Cs2HgIBr3 [P2_1/m, no. 11] by r²SCAN+rVV10 → number of electrons in occupied 5p states per Cs atom 6.0, band center ε_5p − E_VBM of occupied Cs states -6.91 eV, number of electrons in occupied 5d states per Hg atom 10, band center ε_5d − E_VBM of occupied Hg states -5.70 eV, number of electrons in occupied 5p states per I atom 5.5, band center ε_5p − E_VBM of occupied I states -0.88 eV
Cu3InO6 [Cmmm, no. 65] by r²SCAN → number of electrons in occupied 2p states per O atom 4.9, band center ε_2p − E_VBM of occupied O states -3.30 eV
Yb2Sn2O7 pyrochlore by r²SCAN → number of electrons in occupied 5p states per Sn atom 0.9, band center ε_5p − E_VBM of occupied Sn states -3.84 eV, number of electrons in occupied 2p states per O atom 5.0, band center ε_2p − E_VBM of occupied O states -2.33 eV
LiNpTiS4 [Imma] by r²SCAN → number of electrons in occupied 6d states per Np atom 2.1, number of electrons in occupied 5f states per Np atom 4.1, occupied Np 5f band center relative to the Fermi level -0.78 eV, number of electrons in occupied 3d states per Ti atom 2.6, occupied Ti 3d band center relative to the Fermi level -3.37 eV, number of electrons in occupied 3p states per S atom 4.7
CaLaAuTe3 [P2_1/m, no. 11] by r²SCAN+rVV10 → number of electrons in occupied 5d states per La atom 1.9, number of electrons in occupied 4f states per La atom 0.2, band center ε_4f − E_VBM of occupied La states -1.55 eV, number of electrons in occupied 5d states per Au atom 9.8, band center ε_5d − E_VBM of occupied Au states -4.11 eV, number of electrons in occupied 5s states per Te atom 1.8
Pd2AgSb [Fm-3m, no. 225] by r²SCAN → number of electrons in occupied 5p states per Sb atom 3.4, occupied Sb 5p band center relative to the Fermi level -4.17 eV
Sc2Cu2Zn15 [R-3m, no. 166] by r²SCAN → number of electrons in occupied 3d states per Sc atom 2.3, occupied Sc 3d band center relative to the Fermi level -1.53 eV, number of electrons in occupied 3d states per Cu atom 9.8, occupied Cu 3d band center relative to the Fermi level -3.05 eV, number of electrons in occupied 3d states per Zn atom 10, occupied Zn 3d band center relative to the Fermi level -7.80 eV
OsOCl3 [P4_2/mnm, no. 136] by r²SCAN+rVV10 → number of electrons in occupied 5d states per Os atom 5.7, band center ε_5d − E_VBM of occupied Os states -4.26 eV, number of electrons in occupied 2p states per O atom 4.7, band center ε_2p − E_VBM of occupied O states -4.85 eV, number of electrons in occupied 3p states per Cl atom 5.2, band center ε_3p − E_VBM of occupied Cl states -3.11 eV
YbRhIn2 [Cmcm] by r²SCAN → number of electrons in occupied 5s states per In atom 1.0, occupied In 5s band center relative to the Fermi level -6.02 eV, number of electrons in occupied 5p states per In atom 2.0, occupied In 5p band center relative to the Fermi level -2.91 eV
CuAg8Ga2 [C2/m, no. 12] by r²SCAN → number of electrons in occupied 3d states per Cu atom 9.8, occupied Cu 3d band center relative to the Fermi level -2.34 eV, number of electrons in occupied 4d states per Ag atom 9.8, occupied Ag 4d band center relative to the Fermi level -5.04 eV, number of electrons in occupied 4s states per Ga atom 1.4, occupied Ga 4s band center relative to the Fermi level -6.30 eV
Cs3WF8 [I-42m, no. 121] by r²SCAN+U → number of electrons in occupied 5p states per Cs atom 6.0, band center ε_5p − E_VBM of occupied Cs states -7.40 eV, number of electrons in occupied 5d states per W atom 2.9, band center ε_5d − E_VBM of occupied W states -5.14 eV, number of electrons in occupied 2p states per F atom 5.6, band center ε_2p − E_VBM of occupied F states -4.14 eV
Mn4FeRh5 [P4/mmm] by r²SCAN → number of electrons in occupied 3d states per Mn atom 5.5, occupied Mn 3d band center relative to the Fermi level -2.57 eV, number of electrons in occupied 3d states per Fe atom 6.4, occupied Fe 3d band center relative to the Fermi level -3.82 eV, number of electrons in occupied 4d states per Rh atom 8.4, occupied Rh 4d band center relative to the Fermi level -2.59 eV
YPtCuGe2 [I-4m2, no. 119] by r²SCAN → number of electrons in occupied 4d states per Y atom 2.1, occupied Y 4d band center relative to the Fermi level -2.67 eV, number of electrons in occupied 5d states per Pt atom 9.0, occupied Pt 5d band center relative to the Fermi level -3.91 eV, number of electrons in occupied 3d states per Cu atom 9.7, occupied Cu 3d band center relative to the Fermi level -3.32 eV
MnPt3Ga [C2/c, no. 15] by r²SCAN → number of electrons in occupied 3d states per Mn atom 5.5, occupied Mn 3d band center relative to the Fermi level -3.17 eV, number of electrons in occupied 5d states per Pt atom 9.0, occupied Pt 5d band center relative to the Fermi level -3.46 eV, number of electrons in occupied 4s states per Ga atom 1.2, occupied Ga 4s band center relative to the Fermi level -7.67 eV
Mg3MnNi8 [R3m] by r²SCAN → number of electrons in occupied 3d states per Mn atom 5.6, occupied Mn 3d band center relative to the Fermi level -3.15 eV, number of electrons in occupied 3d states per Ni atom 8.9, occupied Ni 3d band center relative to the Fermi level -2.03 eV
Ba2RhO5 [Pnma, no. 62] by r²SCAN → number of electrons in occupied 5p states per Ba atom 5.9, band center ε_5p − E_VBM of occupied Ba states -10.65 eV, number of electrons in occupied 4d states per Rh atom 6.5, band center ε_4d − E_VBM of occupied Rh states -4.69 eV, number of electrons in occupied 2p states per O atom 5.0, band center ε_2p − E_VBM of occupied O states -2.06 eV